DFT results

* bare TiN(100) versus amorphous Si3N4 with 4.3 NH2 and 4.3 NH per nm², initial uptake of (1-ethyl-1,4-cyclohexadiene)(ethylbenzene)ruthenium with no inhibitor, precursor at 10 Pa: transition-state theory on optB88-vdW//r2SCAN+rVV10 (no better than guessing on published processes) (remark: r2SCAN+rVV10 missed its lab check on sticking probabilities; first steps on ideal surfaces, not a film's selectivity; one patch of a glass that a learned potential made; the limits are for a further step that takes 1 s or no time; the slab has a lower form; this approach missed its lab check on selectivity; uptake on Si3N4 is rough; uptake on TiN(100) may be too low) lower end of the estimated range of log10 of the TiN(100) versus Si3N4 uptake-rate ratio at 150 °C 5.9, lower end of the estimated range of log10 of the TiN(100) versus Si3N4 uptake-rate ratio at 250 °C 5.0, lower end of the estimated range of log10 of the TiN(100) versus Si3N4 uptake-rate ratio at 350 °C 4.4, log10(r_TiN(100)/r_Si3N4) upper bound (150 °C) 18.2, log10(r_TiN(100)/r_Si3N4) upper bound (250 °C) 8.8, log10(r_TiN(100)/r_Si3N4) upper bound (350 °C) 6.5